Simulation summary

## hexagonal TaRuC₂ [P-6]
DFT-r2SCAN results
volume per atom: 11.3 Å³/atom

## trigonal TiCo₃Al₂ [P-3m1]
EAM (force field) results
volume per atom: 13.6 Å³/atom